Computed values

Ge<sub>3</sub>Si in R3m, neutral Si-site vacancy (V<sub>Si</sub>), cell size N<sub>atoms</sub> = 28 by GGA-PBEsol => mean outward relaxation of the nearest neighbours around the defect -0.359 Å, greatest distance moved by any host atom 0.568 Å